Simulation summary

optB86b-vdW predicts that Si2Ti2V (P4/mbm) (-0.5% [110] uniaxial strain) has a density of states within about 0.2 eV of the Fermi energy of 0.552 states/eV per atom.

WC predicts that C4VW3 (P-6m2) has a density of states within about 0.2 eV of the Fermi energy of 0.394 states/eV per atom.